At the rev-vdW-DF2 level, the splitting of adsorbed cyclo[CH(SiCl)CHCHCHCH] into surface-bound Cp and SiCl fragments on the PtSi(011) slab terminated by silicon (cell edges b < a < c) shows a Si-C distance in the transition state (breaking bond) of 3.33 Å, a magnitude of the transition state's imaginary frequency (rigid slab) of 66 cm-1, a net Bader charge on the adsorbate in the transition state of -0.19 e and a zero-point correction to the forward barrier of -0.04 eV. At the ωB97M-V//ωB97X-D3(BJ) level, gaseous RuI4 (name: ruthenium tetraiodide) (remark: not checked against measurements; a ground state's spin is unsure; probably a little low, as the bonds to iodine come out too short) shows an anion vertical detachment energy of 4.42 eV. According to PBEsol ΔSCF on r2SCAN geometries, interstitial F next to interstitial H in α-quartz SiO2 (P3221) (charge 0, atom: Si with 3 O at 1.60 to 1.62 Å and 1 F at 1.62 Å, 1.6 Å from the defect) (remark: such values missed their lab check; the frozen core may make Si's shifts 10 to 20% too large) has a core-level Si 2p binding-energy shift (relative to the perfect crystal) of 0.13 eV. At the transition-state theory on HSE06-D3(BJ)//r2SCAN+rVV10 level, the reaction O-H* + Hf(NMe2)4 → O-Hf(NMe2)3* + HNMe2 (Hf(NMe2)4 = tetrakis(dimethylamido)hafnium) at a full inhibitor layer of pyrrole (bound by pyrrole + OH* → C4H4N* + H2O; 3.3 per nm²) on amorphous HfO2 with 6.7 OH per nm² (1.19 nm² cell, gas at 10 Pa) (remark: not checked against measurements; an unconfirmed saddle; one patch of a glass that a learned potential made; with estimated vibrations) shows a log10 of the net rate per site in s⁻¹, ignoring competing reactions (150 °C) of -8.0, a log10 of the net rate per site in s⁻¹, ignoring competing reactions (250 °C) of -7.9 and a log10 of the net rate per site in s⁻¹, ignoring competing reactions (350 °C) of -7.8. According to ωB97M-V//ωB97X-D3(BJ), CO elimination from gaseous Rh(CO)(N$_2$)⁺ yielding Rh(N$_2$)⁺ (remark: not checked against measurements; unsure, as CCSD(T) disagrees) has a dissociation energy at 0 K of 1.58 eV. At the LAK on r2SCAN geometries level, a Ga atom (bonded to 4 O; 2.78 Å from the defect) at an O vacancy (charge +2; the missing O was bonded to 1 Ga and 2 Zn; nearest metals Zn at 1.9 Å, Ga at 2.4 Å, Zn at 2.5 Å, Ga at 2.8 Å and Zn at 3.6 Å) in amorphous InGaZnO_x (In/Ga/Zn molar ratio 1/3/6) (remark: such values missed their lab check; a learned potential made the glass) shows a quadrupole coupling C_Q of ⁷¹Ga of 10.7 MHz. At the PBE0-D3(BJ)//ωB97X-D3(BJ) level, gaseous RuO(OH)2⁺ (doublet, cation of: dihydroxooxoruthenium) shows an electronic energy of the quartet relative to the doublet of 0.14 eV. According to HSE06 on r2SCAN geometries, InGaZnO$_4$:Se (R3m, 6.25% substitution on the O site, [Se] = 3.1×10²¹ cm⁻³) (crystal with Ga and Zn in separate layers, periodic array of neutral dopants, site beside 1 Ga and 3 Zn, at the undoped r2SCAN lattice, site symmetry 3m, no spin-orbit coupling) (remark: not checked against measurements; another form is close in energy, and other methods may prefer it) has a number of free carriers per dopant in the host's bands of 0.00 and a theoretical gap between the doped cell's filled and empty bands (at the sampled k-points) of 2.120 eV.